Calculated properties

At the DFT-HSE06 level, FNbO$_2$ (Imma) shows a volume per atom of 15.0 Å³ per atom.